First-principles data

[hybrid DFT (HSE06)] KHS in Cmcm, (100) surface, 9.3 Å film: slab thickness d between the centres of the outermost atoms = 9.060 Å, closest atom–atom distance = 1.336 Å
[DFT (PBEsol)] LiHTe in No. 26, (110) face, 7.4 Å thin film: slab thickness d between the centres of the outermost atoms = 6.568 Å, closest atom–atom distance = 1.676 Å